Calculated properties

compound & system & theory & remark & result \\
\hline
(101)-oriented α-cristobalite SiO$_2$ with single ≡Si–OH groups at a surface concentration of 4.9 nm⁻² & butanethiol adsorbed, 1.63 nm² periodic slab model & transition-state theory on HSE06-D3(BJ)//r2SCAN+rVV10 & not checked against measurements & Arrhenius activation energy of molecular desorption at 250 °C 0.65 eV; log10 of the molecular desorption rate constant in s⁻¹ at 150 °C 9.7; log10 of the molecular desorption rate constant in s⁻¹ at 250 °C 11.2; log10 of the molecular desorption rate constant in s⁻¹ at 350 °C 12.2; log10 of the molecular desorption rate constant in s⁻¹ at 450 °C 12.9 \\
bare Ru(0001) slab & dicarbonyl(cyclopentadienyl)(ethyl)ruthenium adsorbed on a full inhibitor layer of bis(dimethylamino)dimethylsilane (bound by SiMe2(NMe2)2 → SiC6H17N2* + ½ H2; 1.9 per nm²), less one molecule per cell,, 1.57 nm² periodic slab model & transition-state theory on optB88-vdW//r2SCAN+rVV10 & not checked against measurements; with estimated vibrations & Arrhenius activation energy of molecular desorption at 250 °C 2.11 eV; log10 of the molecular desorption rate constant in s⁻¹ at 150 °C -5.3; log10 of the molecular desorption rate constant in s⁻¹ at 250 °C -0.4; log10 of the molecular desorption rate constant in s⁻¹ at 350 °C 2.8 \\
amorphous Al$_2$O$_3$ with 7.2 × 10¹⁴ F atoms/cm² & MoF6 adsorbed, 1.11 nm² periodic slab model & transition-state theory on optB88-vdW//r2SCAN+rVV10 & not checked against measurements; a lower, reacted state exists; includes a rearrangement of the surface; one patch of a glass that a learned potential made; the slab has a lower form & Arrhenius activation energy of molecular desorption at 250 °C 1.77 eV; log10 of the molecular desorption rate constant in s⁻¹ at 150 °C -3.2; log10 of the molecular desorption rate constant in s⁻¹ at 250 °C 0.9; log10 of the molecular desorption rate constant in s⁻¹ at 350 °C 3.6; log10 of the molecular desorption rate constant in s⁻¹ at 450 °C 5.6 \\
amorphous HfO$_2$ with 6.7 OH/nm² & (cyclopentadienyl)tris(dimethylamido)hafnium adsorbed on a full inhibitor layer of acetic acid (bound by AcOH + OH* → C2H3O2* + H2O; 6.7 per nm²), 1.19 nm² periodic slab model & transition-state theory on rev-vdW-DF2//r2SCAN+rVV10 & not checked against measurements; one patch of a glass that a learned potential made; with estimated vibrations & Arrhenius activation energy of molecular desorption at 250 °C 0.69 eV; log10 of the molecular desorption rate constant in s⁻¹ at 150 °C 10.9; log10 of the molecular desorption rate constant in s⁻¹ at 250 °C 12.5 \\
clean (100) surface of TiN & MoCl5 adsorbed on a full inhibitor layer of butanethiol (bound by BuSH → C4H9S* + ½ H2; 5.6 per nm²), 1.78 nm² periodic slab model & transition-state theory on optB88-vdW//r2SCAN+rVV10 & not checked against measurements; the adsorbed precursor is ionized, so this holds only at about one per cell; the reference layer relaxed to a lower form; with estimated vibrations & Arrhenius activation energy of molecular desorption at 400 °C 0.86 eV; log10 of the molecular desorption rate constant in s⁻¹ at 250 °C 8.6; log10 of the molecular desorption rate constant in s⁻¹ at 400 °C 10.4; log10 of the molecular desorption rate constant in s⁻¹ at 550 °C 11.6 \\
amorphous Si3N4 with 4.3 NH2 and 4.3 NH per nm² & MoCl5 adsorbed on a full inhibitor layer of acetic acid (bound by AcOH + NH2* → C2H3O2* + NH3; 4.3 per nm²), less one molecule per cell,, 1.16 nm² cell & transition-state theory on HSE06-D3(BJ)//r2SCAN+rVV10 & not checked against measurements; one patch of a glass that a learned potential made; the slab has a lower form; with estimated vibrations & Arrhenius activation energy of molecular desorption at 400 °C 1.27 eV; log10 of the molecular desorption rate constant in s⁻¹ at 250 °C 6.8; log10 of the molecular desorption rate constant in s⁻¹ at 400 °C 9.6; log10 of the molecular desorption rate constant in s⁻¹ at 550 °C 11.3 \\
bare W(110) & trichloro(cyclopentadienyl)hafnium adsorbed on a full inhibitor layer of (dimethylamino)trimethylsilane (bound by SiMe3(NMe2) → SiC5H14N* + ½ H2; 2.0 per nm²), less one molecule per cell,, 1.48 nm² cell & transition-state theory on optB88-vdW//r2SCAN+rVV10 & not checked against measurements; with estimated vibrations & Arrhenius activation energy of molecular desorption at 250 °C 2.70 eV; log10 of the molecular desorption rate constant in s⁻¹ at 150 °C -13.6; log10 of the molecular desorption rate constant in s⁻¹ at 250 °C -7.4; log10 of the molecular desorption rate constant in s⁻¹ at 350 °C -3.2 \\